Simulation summary

crystal  symmetry  functional  remark  result
NbVPt2  P4/mmm, tetragonal  HSE06  -  volume 14.9 Å3/atom
SrCu4P2  R-3m  PBEsol  -  volume 15.2 Å3/atom
AgHg2GaTe4  I-42m, tetragonal  PET-OMat-S (machine-learned potential)  -  C44 20.87 GPa; νH 0.318; longitudinal wave velocity of the polycrystalline aggregate 2.888 km s⁻¹; polycrystalline shear wave velocity 1.492 km s⁻¹; Debye temperature (elastic) 153.2 K
WMoIrRu  Pmmm  PET-OMat-S (machine-learned potential)  -  lowest zone-center optical phonon frequency (negative if imaginary) 99.30 cm⁻¹
FrCs3Br4  Cmmm, orthorhombic  N12  -  computed band gap 4.29 eV
CaMgPt2Al  I-4m2  optPBE-vdW  -  volume 20.0 Å3/atom
BaHfSb2O8  P-3m1, trigonal  PBEsol  doubtful  mh* (harmonic average over directions) 2.673 m_e
Ca4Ni  Pm-3m  r2SCAN  -  lattice constant a 5.579 angstrom; density 2.095 g cm⁻³; average nearest-neighbor distance 3.020 angstrom